Relaxed structures from a DFT study of interstitial He at the I2 stacking fault on (0001) in Ti (P63/mmc)

They can include metastable forms and reference structures, such as a clean host or a free molecule. Learned potentials proposed many of the starting structures, and made any amorphous part.

A guest at one site (HeTi120), relaxed in r2SCAN:
121
Lattice="8.8077 -5.0851 0 0 10.1703 0 -1.468 -0.8475 23.2781" pbc="T T T"
Ti 5.872 -3.391 2.276
Ti 1.469 -0.848 2.276
Ti 4.405 -0.847 2.269
Ti 7.342 -0.848 2.276
Ti 0.003 1.695 2.27
Ti 2.936 1.695 2.277
Ti 5.872 1.695 2.277
Ti 1.47 4.236 2.277
Ti 4.404 4.236 2.27
Ti 7.34 4.237 2.276
Ti 0.002 6.779 2.269
Ti 2.937 6.778 2.277
Ti 4.409 -2.536 4.58
Ti 7.338 -2.544 4.581
Ti -0.001 -0.003 4.581
Ti 2.939 -0.006 4.584
Ti 5.871 -0.008 4.581
Ti 1.465 2.54 4.588
Ti 4.405 2.544 4.588
Ti 7.349 2.541 4.58
Ti -0.002 5.089 4.584
Ti 2.939 5.083 4.588
Ti 5.872 5.084 4.584
Ti 1.462 7.629 4.581
Ti 5.858 -3.393 6.916
Ti 7.348 -0.86 6.916
Ti 1.462 -0.836 6.916
Ti 4.409 -0.836 6.918
Ti -0.029 1.677 6.905
Ti 2.935 1.685 6.915
Ti 5.901 1.677 6.903
Ti 1.46 4.24 6.915
Ti 4.413 4.241 6.915
Ti 7.331 4.225 6.916
Ti 0.014 6.777 6.918
Ti 2.936 6.813 6.903
Ti 1.324 2.458 9.187
Ti 4.546 2.458 9.185
Ti 2.935 5.248 9.185
Ti 7.334 -2.56 9.26
Ti 4.391 -2.532 9.259
Ti -0.017 0.002 9.26
Ti 2.935 -0.006 9.253
Ti 5.889 0.003 9.26
Ti 7.344 2.524 9.259
Ti -0.005 5.085 9.253
Ti 5.876 5.086 9.253
Ti 1.48 7.639 9.26
He 2.935 3.388 9.873
Ti 7.34 -4.239 11.624
Ti 2.938 -1.692 11.625
Ti 5.873 -1.696 11.63
Ti 1.461 0.847 11.617
Ti 4.417 0.848 11.617
Ti 7.344 0.846 11.625
Ti -0.003 3.382 11.617
Ti 5.878 3.381 11.616
Ti 1.476 5.942 11.617
Ti 4.401 5.941 11.616
Ti 0.001 8.475 11.63
Ti 2.939 3.39 11.836
Ti 5.866 -3.38 13.96
Ti 7.336 -0.861 13.96
Ti 1.456 -0.846 13.96
Ti 4.419 -0.846 13.96
Ti 2.938 1.65 13.974
Ti 0.021 1.706 13.954
Ti 5.855 1.706 13.953
Ti 7.347 4.225 13.96
Ti 1.431 4.26 13.974
Ti 4.445 4.26 13.974
Ti 0.01 6.791 13.96
Ti 2.938 6.759 13.953
Ti 7.34 -4.239 16.274
Ti 2.937 -1.693 16.273
Ti 5.873 -1.696 16.303
Ti 1.465 0.843 16.299
Ti 4.411 0.843 16.299
Ti 7.343 0.846 16.273
Ti -0.004 3.388 16.299
Ti 2.938 3.39 16.3
Ti 5.879 3.388 16.299
Ti 1.469 5.939 16.299
Ti 4.407 5.938 16.299
Ti 0.001 8.475 16.303
Ti 5.884 -3.396 18.602
Ti 1.479 -0.856 18.601
Ti 4.395 -0.855 18.602
Ti 7.339 -0.836 18.601
Ti -0.008 1.689 18.599
Ti 2.937 1.705 18.6
Ti 5.883 1.689 18.599
Ti 1.478 4.232 18.6
Ti 4.396 4.232 18.6
Ti 7.342 4.249 18.602
Ti -0.01 6.774 18.602
Ti 2.937 6.79 18.599
Ti 7.341 -4.238 20.927
Ti 2.937 -1.696 20.928
Ti 5.873 -1.696 20.918
Ti 1.469 0.846 20.916
Ti 4.406 0.847 20.915
Ti 7.341 0.847 20.928
Ti 0.001 3.39 20.916
Ti 2.937 3.389 20.932
Ti 5.873 3.389 20.916
Ti 1.469 5.932 20.915
Ti 4.405 5.932 20.916
Ti 0.001 8.475 20.918
Ti 5.867 -3.388 23.233
Ti 7.341 -0.855 23.233
Ti 1.463 -0.844 23.233
Ti 4.411 -0.844 23.233
Ti 0.007 1.698 23.233
Ti 2.937 1.687 23.234
Ti 5.866 1.697 23.232
Ti 1.463 4.241 23.234
Ti 4.411 4.24 23.233
Ti 7.341 4.231 23.233
Ti 0.007 6.782 23.233
Ti 2.936 6.772 23.232

A guest at one site (HeTi120), relaxed in r2SCAN:
121
Lattice="8.8077 -5.0851 0 0 10.1703 0 -1.468 -0.8475 23.2781" pbc="T T T"
Ti 2.937 1.693 2.24
Ti 5.872 -3.391 2.266
Ti 1.462 -0.852 2.268
Ti 4.411 -0.853 2.268
Ti 7.343 -0.85 2.282
Ti -0.005 1.689 2.268
Ti 5.878 1.689 2.268
Ti 1.469 4.243 2.268
Ti 4.404 4.243 2.268
Ti 7.339 4.235 2.282
Ti 0.001 6.778 2.266
Ti 2.937 6.781 2.282
Ti 4.409 -2.553 4.589
Ti 7.331 -2.544 4.589
Ti 0.009 0.003 4.6
Ti 2.936 -0.029 4.57
Ti 5.864 0.003 4.6
Ti 7.35 2.541 4.589
Ti 1.445 2.554 4.57
Ti 4.428 2.554 4.571
Ti -0.005 5.091 4.589
Ti 2.936 5.074 4.6
Ti 5.877 5.092 4.589
Ti 1.464 7.618 4.589
Ti 2.935 1.692 6.725
Ti 5.872 -3.392 6.911
Ti 1.482 -0.86 6.913
Ti 4.391 -0.86 6.913
Ti 7.332 -0.845 6.926
Ti -0.002 1.71 6.913
Ti 5.874 1.709 6.913
Ti 1.453 4.229 6.913
Ti 4.419 4.23 6.913
Ti 7.347 4.24 6.926
Ti 0 6.778 6.911
Ti 2.936 6.769 6.926
He 2.937 1.693 8.697
Ti 4.394 -2.556 9.273
Ti 7.336 -2.531 9.273
Ti 2.936 -0.17 9.339
Ti 0.003 -0.001 9.277
Ti 5.869 -0.001 9.278
Ti 1.323 2.624 9.339
Ti 4.549 2.624 9.34
Ti 7.344 2.554 9.273
Ti -0.014 5.08 9.273
Ti 2.936 5.08 9.278
Ti 5.886 5.08 9.273
Ti 1.478 7.615 9.273
Ti 7.358 -4.222 11.62
Ti 2.939 -1.717 11.64
Ti 5.853 -1.69 11.619
Ti 1.464 0.843 11.637
Ti 4.412 0.843 11.638
Ti 7.326 0.863 11.619
Ti -0.016 3.4 11.64
Ti 2.938 3.396 11.638
Ti 5.892 3.4 11.64
Ti 1.464 5.91 11.619
Ti 4.412 5.91 11.619
Ti 0.024 8.48 11.62
Ti 5.874 -3.39 13.958
Ti 1.47 -0.851 13.97
Ti 4.407 -0.851 13.971
Ti 7.331 -0.843 13.963
Ti 0 1.696 13.97
Ti 2.938 1.694 13.961
Ti 5.876 1.696 13.971
Ti 1.468 4.238 13.971
Ti 4.409 4.237 13.971
Ti 7.352 4.242 13.964
Ti 0.003 6.779 13.958
Ti 2.938 6.767 13.963
Ti 7.34 -4.241 16.289
Ti 2.938 -1.699 16.29
Ti 5.877 -1.697 16.29
Ti 1.472 0.848 16.293
Ti 4.404 0.847 16.292
Ti 7.343 0.844 16.288
Ti -0.001 3.391 16.29
Ti 2.938 3.387 16.292
Ti 5.877 3.391 16.292
Ti 1.471 5.934 16.29
Ti 4.404 5.934 16.288
Ti -0.001 8.474 16.289
Ti 5.873 -3.393 18.599
Ti 1.469 -0.851 18.599
Ti 4.404 -0.848 18.601
Ti 7.342 -0.848 18.602
Ti -0.001 1.695 18.599
Ti 2.939 1.695 18.602
Ti 5.874 1.693 18.6
Ti 1.469 4.235 18.601
Ti 4.405 4.237 18.6
Ti 7.343 4.237 18.604
Ti 0 6.779 18.599
Ti 2.938 6.779 18.602
Ti 7.34 -4.238 20.92
Ti 2.938 -1.696 20.921
Ti 5.872 -1.697 20.918
Ti 1.468 0.845 20.912
Ti 4.407 0.845 20.921
Ti 7.341 0.847 20.919
Ti 0.002 3.388 20.921
Ti 2.937 3.391 20.921
Ti 5.872 3.388 20.919
Ti 1.468 5.931 20.918
Ti 4.406 5.931 20.919
Ti 0.002 8.473 20.92
Ti 5.871 -3.387 23.231
Ti 4.407 -0.851 23.236
Ti 7.336 -0.85 23.231
Ti 1.469 -0.849 23.232
Ti 0.002 1.693 23.232
Ti 2.937 1.693 23.231
Ti 5.875 1.698 23.232
Ti 1.469 4.239 23.236
Ti 4.409 4.235 23.232
Ti 7.339 4.235 23.235
Ti 0.004 6.775 23.231
Ti 2.934 6.775 23.231

A guest at one site (HeTi120), relaxed in r2SCAN:
121
Lattice="8.8077 -5.0851 0 0 10.1703 0 -1.468 -0.8475 23.2781" pbc="T T T"
Ti 5.854 -3.381 2.272
Ti 4.41 -0.871 2.269
Ti 1.456 -0.842 2.26
Ti 7.357 -0.832 2.268
Ti 0 1.68 2.26
Ti 2.954 1.705 2.272
Ti 5.85 1.7 2.268
Ti 4.398 4.214 2.268
Ti 7.352 4.244 2.26
Ti 1.452 4.253 2.269
Ti 0 6.758 2.272
Ti 2.958 6.785 2.268
Ti 4.393 -2.538 4.623
Ti 7.32 -2.524 4.564
Ti 0 -0.001 4.583
Ti 2.962 0.006 4.565
Ti 5.872 -0.001 4.568
Ti 4.414 2.548 4.623
Ti 7.333 2.515 4.564
Ti 1.487 2.561 4.565
Ti 0 5.071 4.623
Ti 2.936 5.084 4.568
Ti 5.846 5.091 4.564
Ti 1.475 7.6 4.564
Ti 1.604 -0.927 6.825
Ti -0.001 1.851 6.825
Ti 7.203 4.157 6.825
Ti 5.897 -3.407 6.92
Ti 7.314 -0.854 6.926
Ti 4.411 -0.824 6.926
Ti 2.909 1.678 6.919
Ti 5.889 1.674 6.926
Ti 1.493 4.231 6.926
Ti 4.395 4.261 6.926
Ti -0.001 6.809 6.92
Ti 2.918 6.759 6.926
He -0.001 -0.002 7.615
Ti 4.417 -2.552 9.253
Ti 7.34 -2.533 9.296
Ti 2.945 -0.006 9.296
Ti 5.871 -0.001 9.29
Ti 4.391 2.534 9.252
Ti 7.33 2.536 9.296
Ti 1.468 2.552 9.296
Ti 0 5.1 9.253
Ti 2.936 5.084 9.29
Ti 5.862 5.079 9.296
Ti 1.477 7.621 9.296
Ti 0.002 0 9.488
Ti 2.929 -1.689 11.622
Ti 5.857 -1.691 11.625
Ti 7.346 0.833 11.625
Ti 4.417 0.859 11.625
Ti 0.003 3.38 11.622
Ti 2.953 3.394 11.625
Ti 5.881 3.394 11.624
Ti 1.465 5.917 11.625
Ti 4.395 5.944 11.625
Ti 7.329 -4.23 11.667
Ti 1.482 0.854 11.667
Ti 0.002 8.461 11.667
Ti 5.859 -3.382 13.975
Ti 1.475 -0.85 13.985
Ti 7.338 -0.853 13.961
Ti 4.402 -0.841 13.962
Ti 0.002 1.701 13.985
Ti 2.952 1.704 13.972
Ti 5.88 1.694 13.963
Ti 1.473 4.232 13.962
Ti 4.408 4.244 13.963
Ti 7.336 4.235 13.982
Ti 0.001 6.764 13.975
Ti 2.931 6.78 13.961
Ti 7.339 -4.24 16.297
Ti 2.943 -1.702 16.292
Ti 5.878 -1.691 16.292
Ti 4.403 0.848 16.293
Ti 7.339 0.843 16.293
Ti 1.475 0.851 16.298
Ti -0.002 3.398 16.292
Ti 2.937 3.387 16.293
Ti 5.872 3.389 16.292
Ti 1.475 5.934 16.292
Ti 4.4 5.933 16.293
Ti -0.002 8.474 16.297
Ti 5.871 -3.39 18.599
Ti 1.47 -0.848 18.6
Ti 4.405 -0.848 18.598
Ti 7.34 -0.849 18.609
Ti 0.002 1.695 18.6
Ti 2.938 1.695 18.61
Ti 5.873 1.693 18.599
Ti 1.47 4.237 18.598
Ti 4.404 4.238 18.599
Ti 7.34 4.237 18.607
Ti 0.001 6.777 18.599
Ti 2.936 6.779 18.609
Ti 7.34 -4.228 20.918
Ti 2.937 -1.686 20.919
Ti 5.864 -1.701 20.919
Ti 1.46 0.842 20.922
Ti 4.413 0.842 20.919
Ti 7.34 0.857 20.921
Ti 0.009 3.385 20.919
Ti 2.937 3.4 20.919
Ti 5.863 3.384 20.917
Ti 1.46 5.928 20.919
Ti 4.413 5.927 20.921
Ti 0.01 8.469 20.918
Ti 5.872 -3.392 23.239
Ti 1.469 -0.848 23.239
Ti 4.404 -0.848 23.233
Ti 7.34 -0.849 23.221
Ti 0.001 1.695 23.239
Ti 2.937 1.695 23.221
Ti 5.873 1.694 23.238
Ti 1.468 4.237 23.233
Ti 4.404 4.237 23.238
Ti 7.341 4.237 23.217
Ti 0 6.779 23.239
Ti 2.936 6.78 23.221

A guest at one site (HeTi120), relaxed in r2SCAN:
121
Lattice="8.8077 -5.0851 0 0 10.1703 0 -1.468 -0.8475 23.2781" pbc="T T T"
Ti 1.477 -0.851 2.243
Ti 0.001 1.705 2.243
Ti 7.332 4.233 2.244
Ti 5.862 -3.384 2.281
Ti 4.417 -0.872 2.274
Ti 7.356 -0.824 2.274
Ti 2.947 1.701 2.282
Ti 5.845 1.698 2.274
Ti 4.393 4.213 2.274
Ti 1.453 4.261 2.274
Ti 0 6.769 2.281
Ti 2.964 6.783 2.274
Ti 0.002 0.001 4.412
Ti 4.414 -2.548 4.629
Ti 7.347 -2.531 4.565
Ti 2.942 -0.013 4.565
Ti 5.871 0 4.57
Ti 4.394 2.537 4.629
Ti 7.325 2.543 4.566
Ti 1.459 2.555 4.565
Ti 0 5.097 4.629
Ti 2.936 5.085 4.57
Ti 5.865 5.073 4.566
Ti 1.482 7.629 4.565
He -0.001 0 6.292
Ti 5.922 -3.421 6.946
Ti 7.296 -0.86 6.933
Ti 4.413 -0.806 6.933
Ti 2.882 1.664 6.944
Ti 5.903 1.664 6.934
Ti 1.509 4.225 6.933
Ti 4.392 4.28 6.934
Ti 2.903 6.749 6.933
Ti -0.001 6.84 6.946
Ti 1.624 -0.94 7.009
Ti -0.002 1.877 7.009
Ti 7.18 4.146 7.011
Ti 4.392 -2.537 9.227
Ti 4.412 2.548 9.226
Ti -0.001 5.073 9.227
Ti 7.335 -2.535 9.309
Ti 0 0 9.294
Ti 2.944 -0.002 9.309
Ti 5.871 -0.001 9.3
Ti 7.332 2.535 9.31
Ti 1.47 2.551 9.309
Ti 2.935 5.085 9.3
Ti 5.861 5.082 9.31
Ti 1.472 7.62 9.309
Ti 7.344 -4.238 11.638
Ti 2.944 -1.697 11.631
Ti 5.857 -1.695 11.631
Ti 1.466 0.847 11.639
Ti 7.349 0.835 11.631
Ti 4.413 0.862 11.631
Ti 0.002 3.399 11.631
Ti 2.953 3.391 11.631
Ti 5.865 3.386 11.632
Ti 1.461 5.92 11.631
Ti 4.397 5.947 11.631
Ti 0.001 8.479 11.638
Ti 5.87 -3.387 13.964
Ti 1.47 -0.847 13.97
Ti 4.404 -0.843 13.962
Ti 7.339 -0.849 13.961
Ti 0.001 1.697 13.97
Ti 2.941 1.698 13.962
Ti 5.876 1.695 13.963
Ti 1.471 4.236 13.962
Ti 4.406 4.242 13.963
Ti 7.34 4.238 13.969
Ti 0.001 6.777 13.964
Ti 2.934 6.781 13.961
Ti 7.34 -4.238 16.289
Ti 2.938 -1.697 16.289
Ti 5.875 -1.693 16.289
Ti 1.472 0.85 16.29
Ti 4.403 0.85 16.289
Ti 7.341 0.846 16.29
Ti -0.001 3.393 16.289
Ti 2.937 3.389 16.289
Ti 5.874 3.391 16.288
Ti 1.471 5.934 16.289
Ti 4.403 5.935 16.29
Ti 0 8.476 16.289
Ti 5.872 -3.389 18.596
Ti 1.469 -0.847 18.597
Ti 4.404 -0.847 18.594
Ti 7.34 -0.847 18.602
Ti 0.001 1.696 18.597
Ti 2.937 1.696 18.602
Ti 5.872 1.695 18.596
Ti 1.469 4.238 18.594
Ti 4.404 4.239 18.596
Ti 7.34 4.238 18.599
Ti 0 6.78 18.596
Ti 2.936 6.781 18.602
Ti 7.34 -4.229 20.914
Ti 2.938 -1.689 20.915
Ti 5.867 -1.696 20.914
Ti 1.463 0.845 20.917
Ti 4.409 0.844 20.915
Ti 7.34 0.854 20.917
Ti 0.006 3.389 20.915
Ti 2.935 3.397 20.915
Ti 5.865 3.387 20.913
Ti 1.465 5.929 20.914
Ti 4.41 5.93 20.917
Ti 0.008 8.472 20.914
Ti 5.864 -3.385 23.23
Ti 7.34 -0.851 23.224
Ti 1.477 -0.842 23.23
Ti 4.405 -0.847 23.225
Ti 0.009 1.7 23.23
Ti 2.939 1.697 23.224
Ti 5.872 1.687 23.23
Ti 1.469 4.238 23.225
Ti 4.397 4.243 23.23
Ti 7.34 4.238 23.194
Ti 0.001 6.771 23.23
Ti 2.933 6.782 23.224

A guest at one site (HeTi120), relaxed in r2SCAN:
121
Lattice="8.8077 -5.0851 0 0 10.1703 0 -1.468 -0.8475 23.2781" pbc="T T T"
He 0.001 0.002 1.612
Ti 5.898 -3.404 2.294
Ti 4.418 -0.827 2.282
Ti 7.316 -0.843 2.282
Ti 2.909 1.681 2.294
Ti 5.881 1.675 2.282
Ti 1.491 4.242 2.282
Ti 4.389 4.258 2.282
Ti 0 6.812 2.294
Ti 2.927 6.76 2.282
Ti 1.605 -0.925 2.375
Ti 0 1.855 2.375
Ti 7.203 4.16 2.375
Ti 4.393 -2.536 4.57
Ti 7.32 -2.523 4.631
Ti 0 0.001 4.612
Ti 2.961 0.008 4.632
Ti 5.871 0.002 4.623
Ti 4.413 2.549 4.57
Ti 7.332 2.518 4.632
Ti 1.486 2.562 4.632
Ti -0.001 5.075 4.57
Ti 2.935 5.086 4.623
Ti 5.845 5.093 4.632
Ti 1.474 7.603 4.631
Ti 5.851 -3.378 6.94
Ti 4.409 -0.87 6.943
Ti 1.454 -0.839 6.949
Ti 7.356 -0.829 6.942
Ti -0.001 1.681 6.949
Ti 2.954 1.707 6.94
Ti 5.847 1.702 6.943
Ti 4.396 4.215 6.943
Ti 7.351 4.246 6.949
Ti 1.45 4.256 6.943
Ti -0.001 6.759 6.94
Ti 2.958 6.788 6.942
Ti 4.402 -2.541 9.281
Ti 7.339 -2.543 9.267
Ti -0.001 0.001 9.283
Ti 2.934 0.001 9.267
Ti 5.871 0.001 9.272
Ti 1.466 2.542 9.267
Ti 4.403 2.544 9.281
Ti 7.339 2.545 9.267
Ti -0.001 5.085 9.281
Ti 2.935 5.086 9.272
Ti 5.872 5.086 9.267
Ti 1.466 7.63 9.267
Ti 7.337 -4.233 11.616
Ti 2.933 -1.692 11.615
Ti 5.876 -1.692 11.616
Ti 4.405 0.847 11.617
Ti 1.473 0.852 11.617
Ti 7.338 0.851 11.618
Ti 0 3.388 11.615
Ti 2.935 3.393 11.617
Ti 5.876 3.394 11.614
Ti 1.472 5.937 11.616
Ti 4.405 5.932 11.618
Ti 0.001 8.473 11.616
Ti 5.873 -3.388 13.949
Ti 1.469 -0.845 13.949
Ti 4.405 -0.846 13.945
Ti 7.34 -0.846 13.949
Ti 0.001 1.697 13.949
Ti 2.937 1.697 13.95
Ti 5.872 1.698 13.948
Ti 1.468 4.24 13.945
Ti 4.405 4.239 13.948
Ti 7.34 4.24 13.947
Ti 0.001 6.782 13.949
Ti 2.936 6.782 13.949
Ti 7.34 -4.232 16.273
Ti 2.939 -1.693 16.272
Ti 5.871 -1.691 16.273
Ti 1.468 0.849 16.276
Ti 4.404 0.847 16.273
Ti 7.34 0.851 16.275
Ti 0.002 3.394 16.272
Ti 2.935 3.393 16.273
Ti 5.869 3.39 16.272
Ti 1.469 5.933 16.273
Ti 4.405 5.934 16.275
Ti 0.003 8.475 16.273
Ti 5.863 -3.383 18.582
Ti 1.477 -0.841 18.581
Ti 4.404 -0.846 18.578
Ti 7.34 -0.85 18.585
Ti 0.009 1.702 18.581
Ti 2.94 1.699 18.585
Ti 5.872 1.687 18.582
Ti 1.468 4.239 18.578
Ti 4.395 4.244 18.582
Ti 7.34 4.239 18.555
Ti 0 6.772 18.582
Ti 2.933 6.784 18.585
Ti 7.34 -4.212 20.878
Ti 2.948 -1.707 20.908
Ti 5.878 -1.676 20.908
Ti 1.468 0.849 20.914
Ti 4.386 0.846 20.908
Ti 7.34 0.85 20.914
Ti -0.006 3.409 20.908
Ti 2.924 3.378 20.908
Ti 5.851 3.38 20.878
Ti 1.486 5.931 20.908
Ti 4.404 5.934 20.914
Ti 0.021 8.465 20.878
Ti 7.34 4.239 23.025
Ti 2.947 -3.395 23.248
Ti 5.882 -3.377 23.211
Ti 1.473 -0.861 23.211
Ti 4.404 -0.846 23.215
Ti 7.34 -0.833 23.248
Ti -0.01 1.709 23.211
Ti 2.924 1.69 23.248
Ti 5.856 1.7 23.212
Ti 1.468 4.239 23.215
Ti 4.399 4.224 23.212
Ti 0.015 6.785 23.211

A guest at one site (HeTi120), relaxed in r2SCAN:
121
Lattice="8.8077 -5.0851 0 0 10.1703 0 -1.468 -0.8475 23.2781" pbc="T T T"
Ti 5.872 -3.39 2.283
Ti 4.413 -0.854 2.294
Ti 7.339 -0.849 2.283
Ti 5.867 1.696 2.283
Ti 4.401 4.236 2.283
Ti 7.327 4.232 2.294
Ti 1.466 4.252 2.294
Ti -0.001 6.783 2.283
Ti 2.933 6.783 2.283
Ti 1.466 -0.88 2.351
Ti -0.031 1.712 2.351
Ti 2.963 1.712 2.35
Ti 4.395 -2.547 4.6
Ti 7.319 -2.532 4.613
Ti -0.004 -0.001 4.609
Ti 2.935 0 4.609
Ti 5.87 0.008 4.6
Ti 1.465 2.545 4.609
Ti 7.343 2.539 4.6
Ti 4.419 2.553 4.613
Ti -0.01 5.082 4.6
Ti 2.94 5.082 4.6
Ti 5.869 5.093 4.6
Ti 1.465 7.607 4.613
Ti 5.867 -3.392 6.934
Ti 1.465 -0.848 6.941
Ti 4.404 -0.849 6.927
Ti 7.337 -0.846 6.934
Ti -0.004 1.696 6.941
Ti 2.933 1.695 6.941
Ti 5.87 1.694 6.934
Ti 1.465 4.241 6.927
Ti 4.4 4.24 6.934
Ti 7.333 4.236 6.927
Ti -0.005 6.78 6.934
Ti 2.935 6.78 6.934
Ti 4.4 -2.54 9.264
Ti 7.336 -2.543 9.266
Ti -0.003 0 9.264
Ti 2.932 0 9.264
Ti 5.867 -0.001 9.264
Ti 1.465 2.542 9.264
Ti 4.401 2.543 9.266
Ti 7.337 2.545 9.264
Ti -0.001 5.084 9.264
Ti 2.931 5.084 9.264
Ti 5.87 5.084 9.264
Ti 1.464 7.627 9.266
Ti 7.339 -4.236 11.607
Ti 2.935 -1.694 11.608
Ti 5.87 -1.694 11.609
Ti 1.467 0.849 11.608
Ti 4.403 0.849 11.608
Ti 7.339 0.849 11.607
Ti -0.001 3.392 11.608
Ti 2.935 3.391 11.608
Ti 5.871 3.392 11.61
Ti 1.467 5.933 11.609
Ti 4.403 5.934 11.607
Ti -0.001 8.476 11.607
Ti 5.87 -3.39 13.939
Ti 1.467 -0.847 13.942
Ti 4.401 -0.846 13.941
Ti 7.34 -0.846 13.94
Ti -0.001 1.696 13.942
Ti 2.936 1.697 13.94
Ti 5.871 1.696 13.94
Ti 1.466 4.238 13.941
Ti 4.403 4.239 13.94
Ti 7.339 4.239 13.942
Ti -0.002 6.781 13.939
Ti 2.935 6.782 13.94
Ti 7.338 -4.236 16.259
Ti 2.937 -1.695 16.27
Ti 5.87 -1.692 16.264
Ti 1.467 0.849 16.258
Ti 4.404 0.848 16.265
Ti 7.337 0.848 16.265
Ti -0.001 3.394 16.27
Ti 2.935 3.393 16.265
Ti 5.868 3.39 16.269
Ti 1.468 5.933 16.264
Ti 4.401 5.933 16.265
Ti -0.001 8.476 16.259
Ti 5.853 -3.379 18.57
Ti 1.467 -0.847 18.573
Ti 4.404 -0.839 18.579
Ti 7.33 -0.849 18.579
Ti -0.002 1.696 18.573
Ti 2.951 1.706 18.57
Ti 5.876 1.691 18.579
Ti 1.473 4.236 18.579
Ti 4.401 4.246 18.579
Ti 7.337 4.238 18.573
Ti -0.002 6.761 18.57
Ti 2.928 6.776 18.579
Ti 7.312 -4.222 20.844
Ti 1.492 0.863 20.844
Ti -0.002 8.447 20.844
Ti 2.949 -1.703 20.892
Ti 5.873 -1.696 20.908
Ti 4.398 0.847 20.907
Ti 7.338 0.852 20.907
Ti -0.002 3.408 20.892
Ti 2.931 3.389 20.907
Ti 5.855 3.382 20.892
Ti 1.466 5.937 20.908
Ti 4.405 5.932 20.907
Ti 2.957 -3.39 23.23
Ti 5.881 -3.396 23.232
Ti 1.592 -0.919 23.225
Ti 4.414 -0.865 23.23
Ti 2.923 1.69 23.232
Ti 5.847 1.695 23.23
Ti -0.002 1.841 23.225
Ti 4.39 4.219 23.23
Ti 7.212 4.166 23.225
Ti -1.459 4.259 23.23
Ti 1.456 4.258 23.23
Ti -0.002 6.794 23.232
He -0.002 0.001 23.253
